Computed values

* Pb2HfGeO6 in R3m, #160: DFT-r2SCAN incompressibility 161 GPa
* RbMoF4 in P2_1/c, #14: DFT-r2SCAN incompressibility 30 GPa
* CsBiS2 in C2/c: DFT-r2SCAN incompressibility 14 GPa
* Ti2NiSi2 in C2/m, #12: DFT-r2SCAN incompressibility 171 GPa
* GaAl4P5 in Cmc21: r2SCAN+rVV10 incompressibility 91 GPa
* SrZnSb2 in Pnma, #62: r2SCAN+rVV10 incompressibility 43 GPa
* Si16C15N in I-43m: DFT-r2SCAN incompressibility 229 GPa
* rubidium tellurite in P-3, #147: DFT-r2SCAN incompressibility 24 GPa
* NaTmZnS3 in R3m, #160: r2SCAN+rVV10 incompressibility 59 GPa
* WRe14Ru in P-6m2: DFT-r2SCAN incompressibility 376 GPa
* SnSb4As3 in R3m: DFT-r2SCAN incompressibility 35 GPa
* Hf5Al6C9 in P-3m1, #164: DFT-r2SCAN incompressibility 209 GPa